- trigonal NiCo8MoTa2 (P3m1, no. 156): EAM (force field) lowest optical phonon at the zone centre (negative if imaginary) 16.85 cm⁻¹
- triclinic C22H12N2O2S (P-1, no. 2), 2 GPa: rVV10 lowest optical phonon at the zone centre (negative if imaginary) 47.63 cm⁻¹